Q: What does r2SCAN ΔSCF give for Ag substituting for Ga (AgGa) in CuAu-I ordered As2GaIn [P-4m2, No. 115] (In and Ga in alternate (001) planes (the real alloy is mostly random), charge 0, atom: Ga with 4 As at 2.42 to 2.49 Å, 4.3 Å from the defect) (remark: such values missed their lab check, which had only other elements; the ground state's spin is unsure; one k-point can split like atoms by about 0.3 eV)?
A: The initial-state Ga 2p binding-energy shift with respect to the pristine crystal is -0.16 eV.